| Crystal | Symmetry | System | Functional | Remark | Result |
|---|---|---|---|---|---|
| Ta2NbWSe8 | Pmm2 | P substituting for Se (next to 1 Ta and 2 W), 1 in 16 | HSEsol | - | electronic density of states near the Fermi level (within about 0.4 eV) 0.392 states/eV per atom |
| MnCuGa | P63/mmc | Ag substituting for Cu, 1 in 12 | DFT (r2SCAN) | - | electronic density of states near the Fermi level (within about 0.4 eV) 0.461 states/eV per atom; near-EF spin polarization -41.51 %; net spin magnetic moment per cell 41.36 μB; largest local magnetic moment (spin contribution) 3.486 μB |
| CoIrLaSi2 | I-4m2, No. 119 | - | HSEsol | - | electronic density of states near the Fermi level (within about 0.4 eV) 0.276 states/eV per atom |
| AgY | Pm-3m, No. 221 | - | DFT-PBEsol | - | electronic density of states near the Fermi level (within about 0.4 eV) 0.833 states/eV per atom |
| AlNb2C MAX phase | P63/mmc, No. 194 | - | HISS | - | electronic density of states near the Fermi level (within about 0.4 eV) 0.287 states/eV per atom |
| Pt9FeZr2 | P4/mmm, No. 123 | substitutional W on the Zr site (WZr), 1 in 4 | TM | not the ground state | electronic density of states near the Fermi level (within about 0.4 eV) 0.624 states/eV per atom; near-EF spin polarization -40.60 %; net spin magnetic moment per cell 9.201 μB; largest local magnetic moment (spin contribution) 3.402 μB |
| PtIrCaSi2 | P4/nmm, No. 129 | neutral native Si interstitial (Si_i), 30-atom cell | DFT-PBEsol | - | electronic density of states near the Fermi level (within about 0.4 eV) 0.317 states/eV per atom |
| WTa8 | I4/mmm, No. 139 | neutral Ta-site vacancy (VTa) (14-fold site), 27-atom cell | DFT-PBEsol | - | electronic density of states near the Fermi level (within about 0.4 eV) 1.196 states/eV per atom |
| SnInAg14 | P4/mmm, No. 123 | neutral interstitial Ar atom (Ar_i), 32-atom cell | DFT (r2SCAN) | - | electronic density of states near the Fermi level (within about 0.4 eV) 0.266 states/eV per atom |
| WPt6Ni | P4/mmm | - | DFT-PBEsol | - | electronic density of states near the Fermi level (within about 0.4 eV) 1.083 states/eV per atom; near-EF spin polarization -14.21 %; largest local magnetic moment (spin contribution) 0.406 μB |
| IrFe3Si4 | R3, No. 146 | - | DFT-PBEsol | - | electronic density of states near the Fermi level (within about 0.4 eV) 0.727 states/eV per atom; near-EF spin polarization 5.34 %; largest local magnetic moment (spin contribution) 0.408 μB |
| Al6MoZr | P4/mmm, No. 123 | substitutional Y on the Zr site (YZr), 1 in 4 | r²SCAN-L | - | electronic density of states near the Fermi level (within about 0.4 eV) 0.373 states/eV per atom |
| V3Cr2Al2 | R-3m | - | rVV10 | - | electronic density of states near the Fermi level (within about 0.4 eV) 1.004 states/eV per atom; near-EF spin polarization 5.76 %; largest local magnetic moment (spin contribution) 1.034 μB |
| LaAu2Ge2 | I4/mmm | neutral La vacancy, 25-atom cell | HSE03 | - | electronic density of states near the Fermi level (within about 0.4 eV) 0.282 states/eV per atom |
| Zr3W3Al2C4 | P-3m1 | - | SG4 | - | electronic density of states near the Fermi level (within about 0.4 eV) 0.371 states/eV per atom |
| Zn3Pt12V | P4/mmm, No. 123 | substitutional Ni on the Pt site (Ni_Pt) (site 2 of 5), 8.33% Ni | WC | - | electronic density of states near the Fermi level (within about 0.4 eV) 0.859 states/eV per atom |
| TlKTe5 | Cm, No. 8 | substitutional Cs on the K site (CsK), 1 in 4 | DFT-PBEsol | - | electronic density of states near the Fermi level (within about 0.4 eV) 0.201 states/eV per atom |
| Ni3Nb2Si | P63/mmc, No. 194 | - | hybrid DFT (HSE06) | - | electronic density of states near the Fermi level (within about 0.4 eV) 0.939 states/eV per atom |
| Y5CN4 | R-3m, No. 166 | neutral Y-site vacancy (VY) (site 1 of 3), 30-atom cell | DFT-PBEsol | - | electronic density of states near the Fermi level (within about 0.4 eV) 0.544 states/eV per atom |
| SnAuRuEr | I-4m2, No. 119 | - | DFT-PBEsol | - | electronic density of states near the Fermi level (within about 0.4 eV) 1.727 states/eV per atom; near-EF spin polarization -63.55 %; largest local magnetic moment (spin contribution) 2.608 μB |
| TiZr2Se3Te3 | P3m1, No. 156 | substitutional As on the Se site (AsSe) (site 3 of 3), 1 in 12 | r²SCAN+D3(BJ) | doubtful: the average over energy may be far from the value at the Fermi level itself, and can even change the other way | electronic density of states near the Fermi level (within about 0.4 eV) 0.253 states/eV per atom |
| HfZr4Se7Te3 | P3m1 | Bi substituting for Zr (site 1 of 4), 8.33% Bi | optB88-vdW | doubtful: the average over energy may be far from the value at the Fermi level itself, and can even change the other way | electronic density of states near the Fermi level (within about 0.4 eV) 0.237 states/eV per atom |
| Y2Cu3InGa4 | P-4m2 | neutral Cu interstitial, 30-atom cell | DFT (r2SCAN) | - | electronic density of states near the Fermi level (within about 0.4 eV) 0.310 states/eV per atom |
| TiRu4Al3 | I4/mmm | neutral Ti vacancy, 32-atom cell | mBEEF | - | electronic density of states near the Fermi level (within about 0.4 eV) 0.822 states/eV per atom |
| antiperovskite Ca3GeN | - | substitutional Si on the Ge site (SiGe), 1 in 8 | r²SCAN+rVV10 | - | electronic density of states near the Fermi level (within about 0.4 eV) 0.638 states/eV per atom |
| MoRu4Al3 | P4/mmm | neutral Al-on-Ru antisite, 32-atom cell | mTASK | doubtful: the average over energy may be far from the value at the Fermi level itself, and can even change the other way | electronic density of states near the Fermi level (within about 0.4 eV) 0.273 states/eV per atom |
| ordered V3W0.5Mo0.5 | Amm2, No. 38 | neutral Mo-site vacancy (v_Mo), 32-atom cell | DFT-PBEsol | - | electronic density of states near the Fermi level (within about 0.4 eV) 1.325 states/eV per atom |
| PdTi2SiGe | Pmc21, No. 26 | - | hybrid DFT (HSE06) | - | electronic density of states near the Fermi level (within about 0.4 eV) 0.391 states/eV per atom; energy of mixing ΔE_mix (reference states: Ti2PdSi2 and Ti2PdGe2, both in space group P4/mbm) 2.201 meV atom⁻¹ |
| NiCrN2 | I-42d, No. 122 | neutral N-site vacancy (VN), 32-atom cell | AM05 | - | electronic density of states near the Fermi level (within about 0.4 eV) 0.659 states/eV per atom; near-EF spin polarization 13.32 %; net spin magnetic moment per cell 2.777 μB; largest local magnetic moment (spin contribution) 1.074 μB |
| GaRh5Y6 | C2/m, No. 12 | neutral Ga-on-Rh antisite defect (GaRh) (site 3 of 3), 24-atom cell | hybrid DFT (HSE06) | - | electronic density of states near the Fermi level (within about 0.4 eV) 0.438 states/eV per atom |
| Ti3AlC | R-3m | In substituting for Al, 1 in 7 | r²SCAN+SOC | - | electronic density of states near the Fermi level (within about 0.4 eV) 0.652 states/eV per atom |
| Sn2Pt4LaCa | P-6m2, No. 187 | substitutional Sb on the Sn site (SbSn), 1 in 8 | r²SCAN+D3(BJ)-ATM | - | electronic density of states near the Fermi level (within about 0.4 eV) 0.470 states/eV per atom |